Computed values

Formula	Case	Functional	Remark	Result
amorphous InGaZnO4 of low density (5.24 g/cm³)	O atom (bonded to 2 In and 2 Zn at 2.03 to 2.30 Å), defect-free, quenched sample 2	DFT (r2SCAN)	such values missed their lab check; a learned potential made the glass; the sign means little, as η is near 1	¹⁷O quadrupole coupling constant (C_Q) 2.08 MHz; η (EFG) 0.97
amorphous Ga2O3	O atom (bonded to 4 Ga; to 3 Ga without the defect; 2.80 Å from the defect) at interstitial H (charge +1; as a hydroxyl; nearest metals Ga at 2.4 Å, Ga at 2.5 Å, Ga at 2.5 Å, Ga at 2.7 Å and Ga at 2.8 Å)	DFT (r2SCAN)	such values missed their lab check; a learned potential made the glass	¹⁷O quadrupole coupling constant (C_Q) -4.11 MHz; η (EFG) 0.52
amorphous In-Ga-Zn oxide (In:Ga:Zn = 2:1:1)	O atom (bonded to 1 Ga and 2 Zn; 3.26 Å from the defect) at interstitial H (charge +1; as a hydroxyl; nearest metals Zn at 2.5 Å, In at 2.7 Å, In at 2.8 Å, In at 3.2 Å and In at 3.2 Å)	HSE06 on r2SCAN geometries	such values missed their lab check; a learned potential made the glass	¹⁷O quadrupole coupling constant (C_Q) 5.47 MHz
a-InGaZnO (In:Ga:Zn = 2:1:2)	O atom (bonded to 2 In and 2 Ga; 3.18 Å from the defect) at interstitial H (charge -1; as a hydroxyl; nearest metals Zn at 2.4 Å, Ga at 2.5 Å, Ga at 2.6 Å, In at 2.8 Å and Ga at 2.8 Å)	DFT (r2SCAN)	such values missed their lab check; a learned potential made the glass; the structure isn't a minimum in HSE06; it may ionize in a larger cell; metals trap two of the electrons, and in HSE06 such forms are almost never as stable as charge +1; includes a lasting rearrangement of the glass	¹⁷O quadrupole coupling constant (C_Q) -2.32 MHz; η (EFG) 0.79
a-InGaZnO (In:Ga:Zn = 1:3:2)	O atom (bonded to 2 Ga and 1 Zn; 3.56 Å from the defect) at an O vacancy holding one H (charge +1; as H on metal; the missing O was bonded to 1 In, 1 Ga and 2 Zn; nearest metals Ga at 1.8 Å, Zn at 1.9 Å, In at 2.4 Å, Zn at 2.6 Å and Ga at 3.6 Å)	LAK on r2SCAN geometries	such values missed their lab check; a learned potential made the glass	¹⁷O quadrupole coupling constant (C_Q) 5.38 MHz
a-InGaZnO (In:Ga:Zn = 3:1:2)	O atom (bonded to 2 In and 1 Ga at 1.83 to 2.43 Å), non-defective cell, melt-quench realization 3	r2SCAN with semicore states	such values missed their lab check; a learned potential made the glass	¹⁷O quadrupole coupling constant (C_Q) 6.14 MHz
amorphous In-Ga oxide (In:Ga = 1:5)	O atom (bonded to 3 Ga; 3.42 Å from the defect) at interstitial H (charge -1; as a hydroxyl; nearest metals Ga at 2.6 Å, Ga at 2.6 Å, In at 2.8 Å, Ga at 3.1 Å and Ga at 3.1 Å)	HSE06 on r2SCAN geometries	such values missed their lab check; a learned potential made the glass; metals trap two of the electrons, and in HSE06 such forms are almost never as stable as charge +1	¹⁷O quadrupole coupling constant (C_Q) 5.25 MHz